K7Sc15S18 (space group R-3), (0001) surface / r2SCAN+rVV10 / surface formation energy: 0.13 J/m2
TaWPt2(111) (space group P4/mmm, #123) / DFT-r2SCAN / E_vac − EF: 5.01 eV
Sr3(AsO4)2 (space group R-3m, #166) / DFT-r2SCAN / net spin moment: 0.00 μB per atom
CsNbWO5F2 (space group P21) / r2SCAN+rVV10 / compression modulus: 47 GPa
RaCa7W7MoO32 (space group C2, #5) / r2SCANh / net spin moment: 0.00 μB per atom
BaNiIr (space group Imma, #74) / DFT-r2SCAN / theoretical band-gap energy: 0.00 eV
Ba3SrGa2Sb2O12 (space group R3m, #160) / evGW0 from r2SCAN / minimum direct band gap (evGW0): 4.65 eV
TeSe3O (space group P1, #1) / r2SCAN+rVV10 / crystal density: 4.94 g/cm3 / E_hull (compound itself excluded from the hull): 111 meV per atom / cohesive energy (E_coh): 2.92 eV atom⁻¹